We ran r2SCAN on AlN in P63mc (wurtzite structure, in uniaxial strain normal to (0001), lateral lattice held) and found that its lowest phonon frequency at 15% tensile strain (small-supercell wavevectors, translational modes excluded, negative if imaginary) is 4.70 THz.
When gaseous CoF(CO)2⁺ (quartet, cation of: dicarbonylfluorocobalt) is calculated with ωB97X-D3(BJ), the charge on the Co atom from Hirshfeld population analysis (HPA) is 0.64 e, the charge on the F atom from Hirshfeld population analysis (HPA) is -0.24 e, the Hirshfeld charge q(CO) of each carbonyl ligand is 0.30 e, the Hirshfeld ρs(Co) is 2.66, the Hirshfeld ρs(F) is 0.24 and the Hirshfeld-integrated spin density on each CO fragment is 0.05.
When the gas-phase dissociation CBr2I2⁺ (rearranged) → CBrI2⁺ + Br is calculated with ωB97M-V//ωB97X-D3(BJ) (remark: not checked against measurements), the dissociation energy (T = 0 K) is 0.62 eV.
We ran PBEsol on Cu_4 cluster on the clean GaAs(110) surface (most stable configuration found, no reaction with the surface) (remark: the same calculation in r2SCAN+rVV10 missed its lab check; an atom lies within the surface; rests on an intact structure that is metastable against reacting with the surface) and found that its Eb/n relative to isolated adatoms (positive = attractive) is 0.72 eV, its energy cost of splitting off one atom as an isolated adatom is 1.23 eV, its formation energy per atom relative to the bulk metal is 0.86 eV, its average energy per atom needed to remove all atoms of the cluster from the surface to vacuum as free atoms is 3.22 eV and its energy required to break up into separate 2- and 2-atom clusters on the surface is 0.68 eV.
When F on O's site next to interstitial F in InGaZnO4 in P2/m (Ga and Zn ordered in rows, charge +2, spin 1, on the O site with 2 Ga and 2 Zn at a mean 1.99 Å, about C1 symmetry, nucleus: F with 1 Ga at 1.89 Å and 2 Zn at 2.00 to 2.03 Å, part of the defect, 4.51 Å from the atom with the most spin) is calculated with PBEsol on HSE06 geometries (remark: the defect's images may have set the spin's place; in a test radical the isotropic part was over 25% off the all-electron value), the ¹⁹F isotropic hyperfine interaction A_iso is -3.31 MHz and the axial component b of the fluorine-19 hyperfine interaction (A∥ = a_iso + 2b) is 17.4 MHz.
When gaseous Rh(C11H18P)(CO) (C11H18P has SMILES CCP(CC)CCc1cc[cH-]c1) (from the crystal with space group Pna21, 4 formula units per primitive cell) is calculated with rev-vdW-DF2, the permanent electric dipole moment (μ) is 4.71 D, the average Rh-C bond distance is 2.212 Å and the average Rh-P bond distance is 2.210 Å.
When polar orthorhombic (Pca21) Hf0.5Zr0.5O2 with Y on 6.25% of the cation sites and compensating vacancies on 1.56% of the O sites ((111) film at 0% biaxial strain, one quasi-random Hf15Zr15Y2O63 cell, single domain, axis 1 the long one and 3 along the polarization as counted from fluorite) is calculated with LDA (remark: not checked against measurements), the elastic modulus C11 is 395 GPa, the elastic modulus C22 is 391 GPa, the elastic modulus C33 is 382 GPa, the elastic modulus C23 is 135 GPa, the elastic modulus C13 is 133 GPa and the elastic modulus C12 is 166 GPa.
When a free pair of neutral nitrogen and barium atoms (lowest-energy electronic solution found, vs. two non-interacting atoms) is calculated with scalar-relativistic r2SCAN (remark: not checked against measurements), the pair interaction energy at an interatomic distance of 1.1 Å is 37.76 eV, the pair interaction energy at an interatomic distance of 1.2 Å is 21.16 eV, the pair interaction energy at an interatomic distance of 1.3 Å is 11.06 eV, the pair interaction energy at an interatomic distance of 1.4 Å is 4.993 eV, the pair interaction energy at an interatomic distance of 1.5 Å is 1.377 eV and the pair interaction energy at an interatomic distance of 1.6 Å is -0.768 eV.